First-principles data

crystal & symmetry & case & theory & remark & ionisation energy [eV] \\
\hline
KLiMnCl₆ (112̄0) & #149 & d_slab = 9.3 Å & DFT-r2SCAN & doubtful: the cell's symmetry or starting geometry may have kept it from a lower structure & 7.24 \\
ordered Mg₀.₄Cd₀.₆Te (100) & #119 & d_slab = 4.6 Å & PBEsol+D3(BJ) & - & 5.58 \\
Ba₂HfS₂Se₂ (100) & #139 & d_slab = 7.4 Å & DFT-PBEsol & - & 4.25 \\
tetragonal BaMoO₄ (001) & - & d_slab = 12.6 Å & DFT-HSE06 & - & 7.98 \\